Calculations on Hf2ZrSe6 in P-31m, no. 162 (at 6 gigapascals) with PBE+D3(BJ) yield a volume of 21.5 Å³ per atom.
With PBE+D3(BJ), we obtain for WMo2ReS8 in Cm, no. 8 (-4.5% [010] uniaxial strain) a volume of 16.8 Å³ per atom.
Calculations on Y3Ti2AlO9 in P-3m1 with MACE-MPA-0 (machine-learned potential) yield a volume of 11.3 Å³ per atom.
Calculations on LaYAl2O6 in I-42m, no. 121 with MACE-MPA-0 (machine-learned potential) yield a volume of 10.8 Å³ per atom.